RPBE run on diffusion of the pair of substitutional Cl and a vacancy on Al sites along the Σ5 (310)[001] symmetric tilt grain boundary in CsCl-type IrAl (remark: not checked against measurements) finished: segregation energy relative to the same defect in bulk IrAl (negative = favourable) = -2.03 eV
DFT (PBEsol) run on diffusion of the Ir vacancy along the coincidence interface of IrAl(110) with Ta-terminated WC-type TaN(0001), matched at 9:16 surface cells, rotated by 5.9°, TaN strained by -0.4% and -4.2% (remark: the same calculation in r2SCAN missed its lab check; an idealized interface) finished: segregation energy relative to the same defect in bulk IrAl (negative = favourable) = 0.96 eV